PBEsol predicts that the (0001) face of Mo4Ti (#166) (13.6 Å thick) has an average DOS within approximately ±0.2 eV of the Fermi level of 0.674 states/eV per atom.
r²SCAN+rVV10 gives Cu substituting for Pd in Fr2PdBr6 (Fm-3m) (1 in 4) (remark: doubtful: the moment doesn't fit the electron count, so bands are partly filled on this k-mesh) a total spin moment per cell of 1.839 μ_B and a max. atomic spin moment ms of 0.528 μ_B.
PBEsol predicts that a neutral missing strontium atom (8-fold site) in AlAu2Sr2 (#12) (relative to the pure elements, supercell of 30 atoms) has a formation enthalpy of 1.84 eV.
GW (G0W0 from r²SCAN) gives a neutral Ge vacancy in Zr3Ge2SiN8 (Imm2) (28-atom cell) (remark: doubtful: the cell, or its vacuum, may be too small for this result) a calculated maximum gap around the Fermi energy of 2.156 eV and a calculated electronic gap between occupied and empty levels of 2.156 eV.
PBEsol gives a neutral missing cadmium atom (site 4 of 4) in Zn4Cd4SSe7 (#156) (48-atom simulation cell) a calculated maximum gap around the Fermi energy of 0.460 eV and a calculated electronic gap between occupied and empty levels of 0.000 eV.
AM05 gives NiYGe (#62) an average DOS within approximately ±0.4 eV of the Fermi level of 0.585 states/eV per atom.
r2SCAN gives the (0001) face of Cu2Ag7 (#148) (13.6 Å thick) an average DOS within approximately ±0.2 eV of the Fermi level of 0.295 states/eV per atom.
r2SCAN predicts that a thin (11-20)-oriented layer of InCdPSe (thickness ≈ 8 Å, indices referred to the ordered cell, As substituted for the outermost P) has an electron affinity (EA) of 3.92 eV.
SevenNet-0 (machine-learned potential) predicts that the (100) surface of Zr2PdSi2 (Immm) (7.6 Å film) has a surface formation energy of 1.89 J m-2.
r2SCAN predicts that a neutral carbon-on-silicon antisite in Ta2CSi (#194) (32-atom simulation cell) has a mean outward NN displacement Δr around the defect of -0.141 Å and a maximum change in position of a host atom of 0.145 Å.
r2SCAN gives niobium substituting for molybdenum in CrMo2W (#123) (1/16 substitution) a lattice parameter a of 3.095 Å, a c of 6.178 Å, an average of the 14 shortest interatomic distances from the doping site of 2.874 Å and a volume change per atom of 0.433 %.
LDA gives the (100) face of Ag3Au2Mg2 (#12) (4.4 Å thick) a work function of 3.62 eV.